Formula; Case; Functional; Ru-Ru bond length (min) [Å]; Longest Ru–Ru bond length [Å]; Ru–Cl(ads) bond length [Å]
O(2×2)/Ru(0001) surface with hcp-site O at 1/4 ML coverage; "surface Ru atom (bonded to 9 Ru, and to Cl of the adsorbate; 1.2 Å below the adsorbate-free surface's top heavy atom; one of 2 alike) beside intact adsorbed TaCl5, coverage 0.99 per nm²"; r²SCAN+rVV10; 2.59; 2.73; 2.49